We ran PBEsol+DMFT on Pb2ZrNbO6 (space group R3m, rhombohedral) and found that its largest lasting moment of a d shell in the paramagnet is 0.375 μB and its largest instantaneous moment of a d shell is 1.469 μB.
When Sc3RuGa2Al3 (space group P-62m, hexagonal) is calculated with HSEsol, the theoretical band gap is 0.00 eV.
When MgYPdAu (space group F-43m, cubic) is calculated with HSE06, the theoretical band gap is 0.00 eV.
We ran PBEsol on the (11-20) surface plane of RhPtCu2 (space group R3m, rhombohedral) (film thickness 8.0 Å) and found that its work function is 4.82 eV.
We ran rVV10 on a freestanding sheet of C3NH5Br (space group P-1, triclinic) (1 layer thick) and found that its hole mass (harmonic mean over directions) is 3.518 m_e.
When Ni substituting for Ge in stannite-type Cu2ZnGeTe4 (1/4 substitution) is calculated with PBEsol (remark: doubtful), the substitution energy is 0.43 eV.
When a (010)-oriented film of Zr2O (t ≈ 8 Å, outermost Zr atoms replaced with Hf) is calculated with PBEsol+SOC, the theoretical band gap is 0.00 eV.
We ran rVV10 on Mg2MnI6 (space group P-31m, trigonal) (remark: doubtful) and found that its hole mass (harmonic mean over directions) is 0.795 m_e.
When CdHg4ZnS6 (space group Cm) is calculated with SCAN+rVV10 (remark: doubtful: it includes the strain energy of another functional's geometry), the energy of formation is -0.41 eV/atom.
We ran SevenNet-l3i5 (machine-learned potential) on the (001) surface of CoPt (space group I41/amd) (9.4 Å film) and found that its surface energy is 2.27 J/m2.
In the lab, UPdIn (P-62m) shows an ordered moment of 1.5 μB (ZrNiAl type, single crystal, for U, square-up +-++- structure below 8.5 K, neutron diffraction). When UPdIn (space group P-62m, hexagonal) is calculated with vdW-DF-cx, the density of states within about 0.4 eV of the Fermi level is 2.187 states/eV per atom, the spin polarisation near the Fermi level is 71.69 % and the largest spin moment on one atom is 2.140 μB.
When the (100) surface plane of MgBiS2Br (space group C2/m, monoclinic) (film thickness 6.3 Å) is calculated with PBEsol, the electron affinity is 4.00 eV.
We ran PBEsol on LaFeSi3 (space group I4mm, tetragonal) and found that its lowest optical phonon at the zone centre (negative if imaginary) is 150.7 cm⁻¹.
We ran HSE12s on the (111) surface of Mg2C (space group Fm-3m) (12.5 Å film) and found that its theoretical smallest direct gap is 1.311 eV.
When the (110) surface plane of AuAg4 (space group I4/mmm, tetragonal) (film thickness 4.1 Å) is calculated with PBEsol, the work function is 4.75 eV.
When MgPtCuIn (space group F-43m, cubic) is calculated with SevenNet-0 (machine-learned potential), the lowest optical phonon at the zone centre (negative if imaginary) is 66.49 cm⁻¹.
When a neutral N vacancy defect in RbVN2 (space group Fd-3m, cubic) (32 atoms/cell) is calculated with HSE06 (remark: doubtful: the moment doesn't fit the electron count, so bands are partly filled on this k-mesh), the theoretical widest gap near the Fermi level is 1.171 eV, the theoretical gap between filled and empty levels is 0.000 eV, the net spin moment of the cell is 0.501 μB and the largest spin moment on one atom is 0.098 μB.
When the (11-20) surface plane of TbTlSe2 (space group R-3m, rhombohedral) (film thickness 4.1 Å) is calculated with PBEsol, the net moment is 1.50 μB/atom.
In the lab, undoped ZnTiO3 (R-3) shows a band gap of 3.1 eV. When Pd substituting for Ti in ecandrewsite (zinc metatitanate) (1/8 substitution) is calculated with DD-RSH-CAM, the theoretical widest gap near the Fermi level is 5.057 eV and the theoretical gap between filled and empty levels is 5.057 eV.
We ran AM05 on Zn substituting for In (site 2 of 3) in PtIn5 (space group Fmmm, orthorhombic) (1/20 substitution) and found that its density of states within about 0.4 eV of the Fermi level is 0.272 states/eV per atom.
When a neutral Y vacancy defect in YNiAl4 (space group P21/m, monoclinic) (24 atoms/cell) is calculated with PBEsol, the density of states within about 0.4 eV of the Fermi level is 0.344 states/eV per atom.
When BaIrZnIn (space group R3m, rhombohedral) is calculated with r²SCAN, the density of states within about 0.4 eV of the Fermi level is 0.557 states/eV per atom.
When K substituting for Ca in calcium metagermanate perovskite (space group Pnma, orthorhombic) (25% K substitution) is calculated with PBEsol (remark: doubtful: the moment doesn't fit the electron count, so bands are partly filled on this k-mesh), the net spin moment of the cell is 0.530 μB and the largest spin moment on one atom is 0.066 μB.
We ran r²SCAN on Ru substituting for Nb (site 2 of 2) in NbIr (space group Pmma, orthorhombic) (1/12 substitution) and found that its density of states within about 0.4 eV of the Fermi level is 0.744 states/eV per atom.